{"compound": "Mo(110) with 3.6 F per nm² on its terrace", "system": "etch step *MoOF3 + *F → MoOF4(g) (the Mo is an adatom, and takes F from the terrace), 1.12 nm² cell", "method": "r2SCAN+rVV10", "remark": "not checked against measurements; other bonds change too", "reaction energy (to the separated products) [eV]": 4.79, "reaction energy (to the adsorbed products, before desorption) [eV]": 0.24, "desorption energy of the gaseous product [eV]": 4.56, "desorption energy of the gaseous product (from its lowest adsorbed form found) [eV]": 4.24}